DFT results

Calculations on the layered antiperovskite Na4OI2(100) surface (6.9 Å thick) with HSE06 hybrid DFT yield a calculated band gap of 3.18 eV.